Q: What does PBE give for Cr2AlMgO6 (#146)?
A: The V/N is 9.6 Å3/atom.